Simulation summary

Ti3Ru2Cu(101) (space group P4/mmm, #123), t_film = 8.7 Å / vdW-DF3-opt2 / electronic density of states near the Fermi level (within about 0.2 eV) 0.993 states/eV per atom
SrVO3 (space group P21/m), (010) surface, 5.9 Å film / HSEsol / calculated band gap 3.21 eV
Ga6PAs5 (space group Pmm2), Sn substituting for Ga (site 1 of 4), 1 in 24 / HSE06 / calculated largest energy gap near the Fermi level 1.242 eV / calculated electronic gap between occupied and empty levels 0.000 eV
Hf2Ni2GaSb (space group I-42d, #122) / PBEsol / hole effective mass (harmonic mean over directions) 0.589 m₀